DFT results

We ran r2SCAN meta-GGA on a Fe substitutional on Rh in ScHfRhZn (F-43m, no. 216) (1 out of 8) and found that its density of states within about 0.4 eV of the Fermi energy is 0.585 states/eV per atom.

We ran r2SCAN meta-GGA on a La substitutional on vanadium in CsCl-type VRu (1 out of 16) and found that its lattice constant a is 3.030 Å, its mean dopant–neighbour distance over the 8 closest atoms is 2.833 Å and its relative change in volume per atom is 4.405 %.

We ran DFT (PBEsol) on the (100) surface of Au4Cu (I4/m) (9.6 Å film) and found that its work function is 5.1 eV.

We ran r2SCAN+SOC on a Cd substitutional on Ca in CaHf3N4 (P63/mmc, no. 194) (1 out of 6) (remark: doubtful: it includes the strain energy of another functional's geometry) and found that its ΔE_sub is 3.4 eV.